Simulation summary

Formula  Method  Calculated bandgap energy [eV]
rhombohedral cesium germanium trichloride  GW (G0W0@LDA)  3.70